Calculated properties

Compound & Symmetry & System & Functional & Remark & V_rel (q = -1, EF = VBM) [Å3] & Relaxation volume in charge state -1 with the Fermi level at the conduction band minimum [Å3] & Change in formation energy per unit tensile biaxial strain in the (001) plane for charge state -1 with the Fermi level at the valence band maximum [meV/%] & Lowest slope of formation energy vs. tensile strain among defect orientations, uniaxial stress along [100], charge -1, Fermi level at the valence band maximum [meV/%] & Maximum strain derivative of the defect formation energy over orientations, uniaxial tension along [100], charge state -1, Fermi level at the VBM [meV/%] \\
\hline
alpha-Al2O3 & R-3c & Mg-Y pair (Mg_Al–Y_Al), global-minimum configuration found for each charge state & r2SCAN & not checked against measurements & 18.1 & 10.2 & -620 & -234 & -204 \\